| Compound | Symmetry | Case | Method | Remark | Result |
|---|---|---|---|---|---|
| Bi2N | R-3m, #166 | - | r²SCAN+D3(BJ) | - | density of states within about 0.2 eV of the Fermi level 0.472 states/eV per atom; shear modulus (Hill average) 19.34 GPa; Young's modulus (Hill average) 52.83 GPa; elastic constant C11 122.3 GPa; elastic constant C12 57.82 GPa; elastic constant C13 43.18 GPa |
| AgH2N | P-42_1m, #113 | - | HSE06+D3(BJ) | - | volume 8.9 Å³/atom |
| PbSn2S2Se | Cmc21 | - | HSE | - | energy of formation -0.45 eV/atom |
| CuInMgSn | P3m1, #156 | - | HSE | - | volume 22.3 Å³/atom |
| CoGaRuTi | F-43m, #216 | at 2 GPa | rSCAN | - | computed band gap 0.00 eV |
| GaIn3P2Sb2 | R3m, #160 | - | SevenNet-0 (machine-learned potential) | without LO-TO splitting | top optical phonon 336 cm-1 |
| Al4AsS3 | I4/mmm, #139 | +3.6% uniaxial strain along [001] | r²SCAN | - | mean transverse strain -0.861 % |
| GaIn5Sb6 | P31m, #157 | - | GGA-PBEsol | - | bulk modulus 44 GPa |